1. surface-bound CH2NCH2 on silicon-terminated NiSi2(111): optB88-vdW//rev-vdW-DF2 (remark: the same calculation in rev-vdW-DF2 missed its lab check) energy of formation from CH4(g), NH3(g) and H2(g) 2.16 eV
2. gaseous n-C3F7, name: heptafluoropropyl radical: binary-encounter-Bethe (BEB) theory on Hartree-Fock orbitals with an ωB97M-V threshold (remark: not checked against measurements) Maxwellian-averaged ionization rate coefficient at an electron temperature of 2 eV 3.5e-17 m³/s, Maxwellian-averaged ionization rate coefficient at an electron temperature of 3 eV 3.6e-16 m³/s, Maxwellian-averaged ionization rate coefficient at an electron temperature of 5 eV 3.6e-15 m³/s, Maxwellian-averaged ionization rate coefficient at an electron temperature of 10 eV 3.3e-14 m³/s
3. 22° asymmetric grain boundary (10 -9 -1 7)/(5 -11 6 7) containing O solute atoms in close-packed hexagonal Ru, lowest arrangement found, 6.75 solute atoms per nm²: RPBE (remark: not checked against measurements) mean E_seg per solute from the lowest-energy site in bulk Ru, negative if bound -2.40 eV
4. gas-phase electron-impact dissociative ionization e + CrO2(NH2)2 → CrO(NH2)2⁺ + O + 2e: B2GP-PLYP-D3(BJ)//ωB97X-D3(BJ) (remark: not checked against measurements; the double hybrid and the other functionals disagree; a structure keeps a stray imaginary mode; spin-contaminated) thermochemical threshold Eth(0 K) 14.74 eV
5. a-Si3N4 surface bearing 4.3 NH2 groups and 4.3 NH groups per nm², reaction N-H* + Si(nPr)Cl3 → N-Si(nPr)Cl2* + HCl (Si(nPr)Cl3 = trichloro(propyl)silane), 1.16 nm² cell: ωB97M-V//r2SCAN+rVV10 (remark: not checked against measurements; its edge-sharing tetrahedra may be unusually reactive; one patch of a glass that a learned potential made; the slab has a lower form) energy of the adsorbed products relative to the separated reactants -0.46 eV, net reaction energy with reactants and products at infinite separation -0.20 eV, desorption energy E_des of the gas-phase product 0.26 eV
6. amorphous InGaZnO4 with 6.9 OH per nm², aniline adsorbed, 1.16 nm² cell: transition-state theory on ωB97M-V//r2SCAN+rVV10 (remark: not checked against measurements; one patch of a glass that a learned potential made; the slab has a lower form) activation energy for molecular desorption from the Arrhenius equation at 250 °C 1.15 eV, 150 °C rate constant for desorption as the intact molecule, as log10(k/s⁻¹) 4.7, 250 °C rate constant for desorption as the intact molecule, as log10(k/s⁻¹) 7.3, 350 °C rate constant for desorption as the intact molecule, as log10(k/s⁻¹) 9.1, 450 °C rate constant for desorption as the intact molecule, as log10(k/s⁻¹) 10.4
7. the reaction CHCNCH* → CHNCC* + H* on Al/Co-terminated CoAl(110): rev-vdW-DF2 (remark: this method missed its lab check) forward barrier Ea,fwd, referenced to the adsorbed reactant 1.11 eV
8. alpha-quartz silicon(IV) oxide, complex of Si-site Ga and Si-site B, charge -1, spin 1/2, about C1 symmetry, nucleus: Si with 4 O at 1.59 to 1.63 Å, 3.77 Å from the atom with the most spin: r2SCAN on HSE06 geometries (remark: the isotropic part lacks core polarization) ²⁹Si isotropic hf coupling (Axx + Ayy + Azz)/3 0.64 MHz, ²⁹Si anisotropic HFCC A_aniso (A∥ = A_iso + 2A_aniso) -0.27 MHz
9. YCu2Si2 (I4/mmm), (100) top surface, current along [010], single crystal with fully diffuse surfaces: r2SCAN + a Boltzmann size-effect model (remark: not checked against measurements; its bulk resistivity comes from a calculation that missed its lab check) ρ_film (5 nm, 295 K) 30.6 uOhm cm, ρ_film (10 nm, 295 K) 21.0 uOhm cm, ρ_film (20 nm, 295 K) 15.5 uOhm cm
10. Si2Cl6 on the clean rutile TiO2(110) surface, coverage 0.87 per nm², intact: r2SCAN+rVV10 (remark: at best metastable, as a reacted form is lower in r2SCAN+rVV10) adsorption-induced change in vacuum level, ΔE_vac -0.64 eV
11. bare Cu(111), Cl atom (bonded to 3 Cu of the surface) of reacted MoOCl4 (split into Cl3MoO (on Cu) and Cl (on Cu)), coverage 1.14 per nm²: RPBE ΔSCF on r2SCAN+rVV10 geometries (remark: its lab check passed, but had no case like this; other products may be lower) Cl 2p3/2 binding energy (referenced to the Fermi level, calibrated to one measured line) 198.28 eV
12. low-k OSG Si-C hydrolysis (aqueous, ethylenediamine-assisted, cluster model Si(OSiH3)3-CH3), 3 further explicit waters, etchant at 1 mol/L, associative path: ωB97M-V/C-PCM//B3LYP-D4 (remark: this method missed its lab check) Gibbs free energy of association of the separated reactants into the reactant complex at 25 °C 36.6 kJ/mol, G(TS1) − G(separated reactants) for Si–O bond formation with H transfer at 25 °C 76.6 kJ/mol, ΔG of the adduct intermediate with respect to the separate reactants at 25 °C 54.2 kJ/mol, free energy of the second transition state (Si–C bond breaking and hydrogen transfer) relative to the isolated reactants at 25 °C 157.7 kJ/mol, G_rel of the product complex (25 °C, reference: infinitely separated reactants) -72.9 kJ/mol